Q: What does DFT-PBE give for PdBi (P6$_{3}$/mmc)?
A: The resistivity times mean free path, ρλ (in the basal plane) is 9.970 10⁻¹⁶ Ω m² and the resistivity times mean free path, ρλ (along c) is 11.50 10⁻¹⁶ Ω m².